First-principles data

With r²SCAN, we obtain for the strontium oxide SrO3 in Aea2, no. 41 (5 GPa) (remark: without LO-TO splitting) a highest optical phonon frequency at Γ of 933 cm-1.

Calculations on cubic Si3N4 (ε = +2.4% along [001], all other strain components zero) with HSE06+BSE yield a refractive index n at 589 nm with electron-hole interaction of 2.277. Experimentally, unstrained Si3N4 (amorphous) has a refractive index of 2.05 (298 K).

With PET-OMat-S (machine-learned potential), we obtain for the iridium silicide IrSi2 in I4/mcm, no. 140 (remark: without LO-TO splitting) a highest optical phonon frequency at Γ of 445 cm-1.

Calculations on Cs4H4TeS3 in Cm, no. 8 with HSE yield a density ρ of 3.441 g/cc, an average nearest-neighbor distance ⟨dNN⟩ of 2.058 Å, a lattice constant a of 15.40 Å, a b lattice parameter of 5.622 Å, a unit-cell edge length c of 10.39 Å and an interaxial angle β in the conventional cell of 125.4 deg.

Calculations on the magnesium tantalum nitride Mg3TaN3 in Cmcm, no. 63 with MACE-MPA-0 (machine-learned potential) yield a V/N of 13.1 Å3/atom.

Calculations on In2Al4N3As3 in P3m1, no. 156 (in the Ga2Al4N3As3 lattice) with GGA-PBEsol yield a lowest zone-center optical phonon frequency (negative if imaginary) of -38.62 cm-1.

Calculations on Cs2GeCl5Br in I4mm, no. 107 with GGA-PBEsol yield a lowest zone-center optical phonon frequency (negative if imaginary) of 45.77 cm-1, an ε∞ (isotropic average) of 3.113 and a n∞ (orientational average) of 1.764.

Calculations on the rubidium tin lead arsenide Rb4SnPbAs4 in I222, no. 23 with r²SCAN yield a V/N of 37.7 Å3/atom.

With r²SCAN+D3(BJ)-ATM, we obtain for Ac4N2O2BrCl in C222, no. 21 a calculated Eg of 1.34 eV.

Calculations on the scandium hafnium aluminum carbide Sc2HfAlC in P4/mmm, no. 123 with r²SCAN yield an electrical resistivity at 300 K of 23.4 uOhm cm.

Calculations on Fr4Na4TeSe3 in I4mm, no. 107 with r²SCAN yield a V/N of 36.7 Å3/atom.

With GGA-PBEsol, we obtain for ZrTiNSe in R3m, no. 160 a C13 of 119.0 GPa, a C33 of 323.9 GPa, a C44 of 118.0 GPa, a directionally averaged bare plasma frequency of 4.448 eV, a ħω_p,ab of 4.536 eV and a Drude plasma energy ħω_p along the c axis of 4.266 eV.

With PET-OMAD-S+D3(BJ) (machine-learned potential), we obtain for Mo2Se3Te in P-6m2 a G_Hill of 44.85 GPa, a polycrystalline Young's modulus (Hill) of 111.1 GPa, a C11 of 177.2 GPa, a C12 of 53.69 GPa, a C13 of 28.60 GPa and a C33 of 96.66 GPa.

With GGA-PBEsol, we obtain for HfTa2N in P4/nmm a C33 of 360.8 GPa, a C44 of 85.99 GPa, a Hill-averaged Poisson ratio of 0.340, a polycrystalline longitudinal elastic wave velocity vl of 4.657 km s⁻¹, an aggregate shear-wave velocity VS of 2.294 km s⁻¹ and an elastic Debye temperature θD of 312.2 K.

With PET-MAD-S 1.6 (machine-learned potential), we obtain for InAl2AsBi2 in P3m1 a K0 of 47 GPa.

Calculations on intermetallic YScCuIn in F-43m, no. 216 with GGA-PBEsol yield a lowest zone-center optical phonon frequency (negative if imaginary) of 50.39 cm-1.

With PET-OMat-S (machine-learned potential), we obtain for intermetallic CuPdAu7 in P312, no. 149 a K0 of 139 GPa.

With r²SCAN, we obtain for the barium gold phosphide BaAu2P4 in I4/mmm, no. 139 a formation enthalpy of -0.44 eV/atom.

With PBEsol+D3, we obtain for the sodium magnesium mercury antimonide NaMgHgSb in F-43m, no. 216 a formation enthalpy of -0.38 eV/atom.

With GGA-PBEsol, we obtain for ordered Si0.5Ge0.5N in Pmn21, no. 31 a polycrystalline longitudinal elastic wave velocity vl of 7.595 km s⁻¹, an aggregate shear-wave velocity VS of 4.168 km s⁻¹ and an elastic Debye temperature θD of 578.8 K.

With SCAN+rVV10, we obtain for orthorhombic Ag3Sn ((001) biaxial strain, ε = +1%) a density of states within about 0.2 eV of the Fermi energy of 0.238 states/eV per atom, a strain energy Es of 1.721 meV per atom and a ⟨σ∥⟩ (tension positive) of 1.341 GPa.

With rMGGAC, we obtain for the cesium zinc phosphide CsZnP in P-6m2, no. 187 (remark: doubtful) a directional harmonic mean hole mass ⟨1/mh*⟩⁻¹ of 0.310 m_e.

Calculations on the strontium zinc phosphide Sr3Zn2P4 in C2/m, no. 12 with PET-MAD-S 1.6 (machine-learned potential) yield a formation enthalpy of -1.04 eV/atom.

Calculations on Sc4Sb2AsTe in Cmmm, no. 65 (in the Sc4Bi2AsTe lattice) with GGA-PBEsol (remark: without LO-TO splitting) yield a highest optical phonon frequency at Γ of 241 cm-1.

With HISS, we obtain for intermetallic Zn3LaAl8 in P3m1, no. 156 a calculated Eg of 0.00 eV.

With vdW-DF2, we obtain for Pb2NH in P-3m1, no. 164 a density of states within about 0.2 eV of the Fermi energy of 0.202 states/eV per atom, a mean Fermi speed of 5.126 10⁵ m/s, a G_Hill of 9.18 GPa, a polycrystalline Young's modulus (Hill) of 25.64 GPa, a C11 of 68.84 GPa and a C12 of 46.64 GPa.

Calculations on ordered Hg0.25Zn0.75Se in R3m, no. 160 with HSE yield a V/N of 24.7 Å3/atom.

Calculations on intermetallic Sc2RuNi in P4/mmm, no. 123 (5 GPa) with r²SCAN yield a lowest zone-center optical phonon frequency (negative if imaginary) of 149.7 cm-1.

Calculations on Bi3FeO in Pm-3m (on the lattice of Bi3GaO) with MACE-MPA-0 (machine-learned potential) yield a lowest zone-center optical phonon frequency (negative if imaginary) of -153.1 cm-1.

With PET-OMAD-S+D3(BJ) (machine-learned potential), we obtain for the indium gallium aluminum telluride InGaAl4Te6 in Cm, no. 8 a formation enthalpy of -0.24 eV/atom.

Calculations on SrLiAuGeS2Se2 in P1, no. 1 with AM05 yield a calculated Eg of 0.70 eV.

With r²SCAN, we obtain for Cd5ZnS2Te4 in P3m1, no. 156 a lowest zone-center optical phonon frequency (negative if imaginary) of 19.30 cm-1.